ScAsO4 (Pbcn) by SevenNet-0 (machine-learned potential) -> mean atomic volume 11.1 Å3/atom
Cs2NaCdF6 (Fm-3m) by SevenNet-0 (machine-learned potential) -> mean atomic volume 19.3 Å3/atom